Within r2SCAN, CaAl2ThO6 [Pmn2_1, No. 31] is found to have a formation energy of -3.6 eV/atom.

Within VASP (PBEsol), a GaAs–AlAs alloy (25% AlAs) with zinc and tellurium doping levels of 10^18.6 and 10^17.55 cm⁻³, respectively, grown at 400 °C (anion share 1, hydrogen pressure 10^−1 bar) and post-annealed at 400 °C is found to have a log10 hole carrier concentration (cm-3) of 18.47, a log10 of the compensating charge concentration in cm⁻³ of 17.21, a log10 of the solubility limit in cm⁻³ of 19.86 and a thermodynamic supersaturation of -0.147 eV.

Within PBE0, Cd(HF)(AsF6)2 [P2_1/c, No. 14] is found to have a theoretical minimum vertical gap between the valence and conduction bands of 7.66 eV and a crystal density of 3.53 g/cm3.

CaMg2As2 [P-3m1, No. 164] was studied in r2SCAN, where its crystal density equals 3.40 g/cm3. Experiment gives it a density of 3.4 g/cm³ (Al2CaSi2 type, X-ray density).

CaAu2Si2 [I4/mmm] was studied in r2SCAN, where its crystal density equals 8.63 g/cm3, its signed distance to the hull of all other phases (positive above) equals -4 meV/atom, its atomisation energy per atom equals 4.16 eV/atom and its density of states at the Fermi level equals 0.26 per eV per atom.

Mn2B [I4/mcm] (no spin) was studied in PBE, where its formation energy equals -0.4 eV/atom. Measurements on Mn2B (tetragonal, I4/mcm) find a formation enthalpy of -91.6 kJ/mol (298 K).

Within r2SCAN, the (01-13) surface of Hf2PON [P3m1] is found to have a γ_surf of 1.5 J m⁻².

LiSr2NI2 [P-3m1, No. 164] was studied in r2SCAN+rVV10, where its crystal density equals 4.74 g/cm3, its signed distance to the hull of all other phases (positive above) equals 10 meV/atom and its atomisation energy per atom equals 3.55 eV/atom.